- ZnRh3Nb2 in P4/mmm, no. 123, neutral zinc-site vacancy, supercell size: 24 atoms: GGA-PBEsol density of states within about 0.4 eV of the Fermi energy 0.837 states/eV per atom
- GeC in P2/m, no. 10, 2D form, 1L: LDA EA 4.51 eV
- AlSeO4F in P-1, neutral F vacancy, 28-atom cell: optPBE-vdW total magnetic moment per cell 1 μB
- ordered Ba1.5Ca0.5SrFeO6 in P-4, no. 81: vdW-DF computed Eg 0.00 eV